Computed values

Re2P (Pnma) by DFT (r2SCAN) -> density 16.37 g/cm³, energy above competing phases -54 meV/atom, cohesive energy 6.46 eV/atom, states at Fermi level 0.42 per eV per atom [expt.: density 16.4 g/cm³ (C23 type, X-ray density, X-ray powder diffraction)]
Sn4MoLaBa10P12 (P1) by r2SCAN+rVV10 -> density 4.70 g/cm³, energy above competing phases 120 meV/atom, cohesive energy 4.17 eV/atom
Al3CoTa2 (R-3m) by DFT (r2SCAN) -> magnetic moment 0.00 μB/atom
Al2GaN3 (Cmc2_1) by DFT (r2SCAN) -> formation energy -1.30 eV/atom
Cs2MgTe2 (P-4m2) by r2SCAN+rVV10 -> shear modulus 10 GPa, Young's modulus 25 GPa
AlAs (aluminum arsenide) (Pbam) by DFT (r2SCAN) -> density 3.63 g/cm³, energy above competing phases 43 meV/atom, cohesive energy 3.81 eV/atom [expt.: AlAs (F-43m): cohesive energy 3.862 eV per atom (atomization energy per formula unit); AlAs (zincblende, F-43m): density 3.7 g/cm³ (298 K)]
TiHfTe (P4/nmm) by r2SCAN+D4 -> shear modulus 35 GPa, Young's modulus 85 GPa
Ba23Sr6ZnO30 (P1), compare: mixture by LDA against the same mixture relaxed again -> energy in LDA above the mixture of its competing phases 36 meV per atom